We ran r²SCAN+rVV10 on Tl2Mg3Cl8 (C2/m) and found that its magnetic moment per atom is 0.00 Bohr magnetons per atom.